| formula | symmetry | case | method | remark | result |
|---|---|---|---|---|---|
| MgO | - | Zn interstitial, 1E20 defects/cc, defect charge +2, free-carrier scattering off | PBEsol (partly with r²SCAN force constants) + T-matrix and Boltzmann transport | the same calculation in r2SCAN missed its lab check on dopants that give free carriers; the defect's scattering is probably a little low | κL (300 K, massless defect, IFC perturbation only) 32.1 W/(m K) |
| the reaction cyclo[CH(Si)CHCHCHCH]* → (Cp)* + Si* on Si-terminated TiSi(210) (axes b < c < a) | - | - | harmonic transition-state theory on r²SCAN+rVV10//rev-vdW-DF2 | the same calculation in rev-vdW-DF2 missed its lab check on barriers; the saddle has no imaginary mode on a rigid slab; the saddle is mainly another motion than the bond's breaking | lg(k_fwd/s⁻¹) at 200 °C 6.9; lg(k_fwd/s⁻¹) at 300 °C 8.0; lg(k_fwd/s⁻¹) at 400 °C 8.8; log10 of the site-normalized backward rate constant in s⁻¹ at unit coverages, 300 °C 2.8 |
| gaseous MoCl | - | name: molybdenum monochloride | r²SCAN-D4//ωB97X-D3(BJ) | not checked against measurements | vertical ionization potential 8.35 eV; adiabatic ionisation potential (AIP) 8.31 eV; electron affinity (vertical) 1.00 eV |
| freestanding ZnO thin film with (0001) orientation and 2 cation layers derived from the wurtzite structure (P63mc) | - | 2×2 slab, positive and negative faces covered with OH⁻ and H⁺, respectively, at 2 per 36 Å² each | HSE06 on r²SCAN+rVV10 geometries | not checked against measurements; sensitive to the arrangement of H; the k-mesh can miss a band edge | electron affinity from the bulk CBM at the positive polar surface 2.51 eV; bulk-referenced electron affinity (negative polarization face) 3.59 eV |
| reaction RhCl₃* + Si* → RhCl₂* + SiCl* on the Rh(111) surface | - | - | harmonic transition-state theory on optB88-vdW//rev-vdW-DF2 | the same calculation in rev-vdW-DF2 missed its lab check on barriers; the barrier may be too low, as DFT didn't follow the whole path | base-10 logarithm of the per-site forward rate constant in s⁻¹ at 200 °C and unit coverages 9.6; base-10 logarithm of the per-site forward rate constant in s⁻¹ at 300 °C and unit coverages 10.0; base-10 logarithm of the per-site forward rate constant in s⁻¹ at 400 °C and unit coverages 10.3; log10 of the site-normalized backward rate constant in s⁻¹ at unit coverages, 300 °C 7.1 |
| zinc-blende BN | - | boron–nitrogen divacancy, charge +1, spin 1/2, about Cs symmetry, nucleus: N with 3 B at 1.52 Å, with the most spin | r²SCAN on HSE06 geometries | in a test radical the isotropic part was over 25% off the all-electron value | isotropic hyperfine parameter A_iso of ¹⁴N 66.7 MHz; b(¹⁴N) in A∥ = a + 2b 31.7 MHz |
| isolated neutral Xe–Lu diatomic system | - | Xe → Lu (at rest), vs. E_lab, classical scattering on the repulsive part of V(r), lowest state found | scalar-relativistic r²SCAN | not checked against measurements | nuclear stopping cross-section εn at an incident energy of 175 eV 512 eV Å²; nuclear stopping cross-section εn at an incident energy of 525 eV 957 eV Å²; nuclear stopping cross-section εn at an incident energy of 1750 eV 1780 eV Å²; nuclear stopping cross-section εn at an incident energy of 5251 eV 3010 eV Å² |
| Si(111), with one H on each top Si atom | - | etch step (*Si)3Si• + CF4(g) → (*Si)3SiF + CF3(g) (the dangling bond taking F from CF4), 1.15 nm² cell | r²SCAN+rVV10 | - | change in surface-normal dipole per cell at the TS vs. the pre-reaction surface (outward positive) 0.16 e Å; Hirshfeld charge at the saddle point on the Si atom taking part in the reaction 0.08 e; Hirshfeld charge at the saddle point on the C atom taking part in the reaction 0.33 e; Hirshfeld charge at the saddle point on the F atom taking part in the reaction -0.16 e; outward surface dipole change per cell from before to after the step, with any gas-phase product removed -0.12 e Å |
| InGaZnO₄ in the amorphous phase | - | O atom (bonded to 3 In and 1 Zn at 2.11 to 2.35 Å), undefected host, quenched structure no. 1 | r²SCAN with semicore states | such values missed their lab check; a learned potential made the glass | ¹⁷O C_Q -1.77 MHz |
| gas-phase reaction SnF3Cl → SnF2Cl + F | - | - | a collision-limit estimate on CCSD(T)//PBE0-D3(BJ) | not checked against measurements | log10 of the upper-bound first-order rate constant (s⁻¹) in the high-pressure limit at 200 °C -32.2; log10 of the upper-bound first-order rate constant (s⁻¹) in the high-pressure limit at 300 °C -23.5; log10 of the upper-bound first-order rate constant (s⁻¹) in the high-pressure limit at 400 °C -17.4 |
| monoclinic HfO₄Zr | Pc, no. 7 | F at the O position, polar orthorhombic phase, Hf and Zr in alternate (001) planes, charge 0, spin 1/2, on the O site with 1 Hf and 2 Zr at a mean 2.11 Å, about C1 symmetry, nucleus: Zr with 7 O at 2.07 to 2.22 Å, 3.33 Å from the atom with the most spin | hybrid DFT (HSE06) | hardly checked against measurements for such a metal; much of the isotropic part may be the PAW potential's error; the isotropic part is numerically unsure by about 3 MHz; the orbital term is left out, and may be large; the isotropic part lacks core polarization | ⁹¹Zr principal hyperfine coupling constant of smallest magnitude 13.0 MHz; ⁹¹Zr principal hyperfine coupling constant of intermediate magnitude 20.2 MHz; largest-magnitude principal value of the ⁹¹Zr hyperfine tensor 23.9 MHz |
| substrate-free HfO₂ film 8 cation layers thick, cut parallel to the (112) plane of the tetragonal P42/nmc crystal | - | planes indexed in a 3.6 Å × 3.6 Å × 5.2 Å cell, peroxide-type O adatom coverage of 1 per 36 Å² cell on each face | r²SCAN+rVV10 | not checked against measurements; the k-mesh can miss a band edge | E_vac − E_CBM(bulk) at the surface with the higher vacuum level 3.44 eV; electron affinity measured from the bulk EC to the lower of the two surface vacuum levels 2.38 eV |
| TiN(100) (clean surface) | - | N atom (bonded to N and O, and to Ti of the surface) of intact adsorbed N2O, adsorbed at a surface density of 0.86 × 10¹⁴ per cm² | PBEsol ΔSCF on r²SCAN+rVV10 geometries | not checked against measurements; at best metastable, as a reacted form is lower | core-level N 1s binding-energy shift (relative to N bonded to N and O in gaseous N2O, after adding the adsorbate-free surface's work function) -8.27 eV |
| surface reaction BHCl_ads → BH_ads + Cl_ads on single-crystal Mo(110) | - | - | harmonic transition-state theory on r²SCAN+rVV10//rev-vdW-DF2 | the same calculation in rev-vdW-DF2 missed its lab check on barriers | lg(k_fwd/s⁻¹) at 200 °C 9.6; lg(k_fwd/s⁻¹) at 300 °C 10.1; lg(k_fwd/s⁻¹) at 400 °C 10.5; log10 of the site-normalized backward rate constant in s⁻¹ at unit coverages, 300 °C 2.4 |
| wurtzite-type ZnO with beryllium substituted on 8.33% of the cation sites | - | (0001) thin film under 0% biaxial strain, one quasirandom Zn₄₄Be₄O₄₈ supercell | DFT (PBEsol) | not checked against measurements | longitudinal sound velocity v33^D 6.56 km/s |
| MoSi2 | I4/mmm | Al migration by the vacancy mechanism, on Si's site, paired with a vacancy of Si | optB86b-vdW on r²SCAN geometries | not checked against measurements; may not be converged with the cell's size | solute–vacancy binding energy (positive = attractive) -0.15 eV |
| gaseous Si(vinyl)3⁺ | - | singlet, cation of: trivinylsilicon | ωB97X-D3(BJ) | - | r(Si-C) (center to ligand) 1.807 Å; θ(C–Si–C) 120 ° |
| a 3-atom Pd cluster on bare β-Mo2N(001) | - | lowest form found, unreacted with the surface | RPBE | the same calculation in r2SCAN+rVV10 missed its lab check | energy gain per atom on clustering of isolated adatoms (positive if clustering is favourable) -0.25 eV; average binding energy per atom of the supported cluster, free-atom reference (positive = bound) 3.08 eV |
| gaseous GaH2(NH2) | - | name: amidodihydridogallium | CCSD(T)//ωB97X-D3(BJ) | not checked against measurements; the ion is at best metastable | adiabatic electron affinity -0.16 eV; E(neutral) − E(anion) at the anion's equilibrium geometry 0.57 eV |
| cubic Al(310) | Fm-3m, no. 225 | 15.8 Å thick slab, relaxed (1×1) surface cell, cleaved between planes 0.63 Å apart, topmost Al atom | DFT (r2SCAN) | - | outward displacement from the ideal bulk position -0.12 Å; lateral atomic relaxation from the bulk-truncated position 0.05 Å; Bader charge -0.06 e; nearest-neighbor Al-Al distance 2.741 Å |
| bare Cu(111) surface | - | reaction HexSH → C6H13S* + H* (by S-H scission; HexSH = hexanethiol), lateral cell area: 0.88 nm² | optB88-vdW//r²SCAN+rVV10 | r2SCAN+rVV10 missed its lab check on barriers; crowded by its periodic images | reaction barrier from the adsorbed state 0.54 eV |
| polar orthorhombic (Pca21) HfO2 with W on 6.25% of the cation sites and compensating vacancies on 3.12% of the cation sites | - | stress-free, one quasi-random Hf29W2O64 cell, uniform polarization reversal through the tetragonal structure | HSE06 on r²SCAN+rVV10 geometries | not checked against measurements; the tetragonal structure is distorted | polarisation switching barrier 55.8 meV per formula unit |
| monoclinic Al₇BN₈ | Cm, no. 8 | As interstitial, atomically ordered alloy | DFT (r2SCAN) | the spin is unsure; a lower state may be missing | unpaired-electron count n_unp at a net charge of +3 0.0; unpaired-electron count n_unp at a net charge of +2 1; unpaired-electron count n_unp at a net charge of +1 0.0; unpaired-electron count n_unp at a net charge of 0 1; unpaired-electron count n_unp at a net charge of -1 0.0; unpaired-electron count n_unp at a net charge of -2 1 |
| gaseous difluorocarbene (CF2) | - | F atom (bonded to C; one of 2 alike), molecule in vacuo | HSE06 ΔSCF on r²SCAN+rVV10 geometries | - | F 1s binding energy (referenced to the vacuum level, calibrated to one measured line) 695.46 eV; F 1s core-level shift with respect to H-bound F in gaseous HF 1.15 eV |